DFT (r2SCAN) gives a neutral Si vacancy in V4C2Si in Cmcm (42-atom cell) a mean outward shift of the defect site's first shell of neighbours of -0.037 Å and a largest shift of a host atom of 0.147 Å.
DFT (r2SCAN) gives a neutral Zr vacancy (site 3 of 4) in Zr4VC2N3 in Imm2 (30-atom cell) a mean outward shift of the defect site's first shell of neighbours of 0.116 Å and a largest shift of a host atom of 0.134 Å.
DFT (r2SCAN) gives a neutral Ti-on-Sb antisite defect in monoclinic Ti10NiSnSb4 in C2 (supercell size: 32 atoms) a mean outward shift of the defect site's first shell of neighbours of -0.077 Å and a largest shift of a host atom of 0.245 Å.
DFT (r2SCAN) predicts that a neutral vacancy on the Ti sublattice in tetragonal TiTaCu in P4/nmm (supercell size: 24 atoms) has a mean outward shift of the defect site's first shell of neighbours of -0.085 Å and a largest shift of a host atom of 0.171 Å.